Calculated properties

## HfAl in Cmcm, C-vacancy pair (C_i–V_Al), in a hole beside the vacant site
RPBE results
remark: not checked against measurements
formation energy relative to that of off-center C on Al's site: -0.36 eV